With PBEsol on r2SCAN+rVV10 geometries, we obtain for CaO:Sr (rock salt, 1 Sr_Ca in 16 f.u.) (stress-free, space group Im-3m, pseudocubic axes a ≤ b ≤ c) (remark: not checked against measurements) a mean Z*aa(Ca) of 2.36 e, a site-averaged b-axis Born effective charge of calcium of 2.36 e, an avg. Ca Born effective charge (BEC, cc component) of 2.36 e, a mean Z*aa(Sr) of 2.49 e, a site-averaged b-axis Born effective charge of strontium of 2.49 e and an avg. Sr Born effective charge (BEC, cc component) of 2.49 e.